Crystal & System & Theory & Minimum Zn–H distance [Å] \\
\hline
one Zn atom on suspended graphene with a H-saturated double vacancy, each of its 4 edge atoms bearing one H & at the saddle point for penetration through the sheet & r²SCAN+rVV10 & 1.86 \\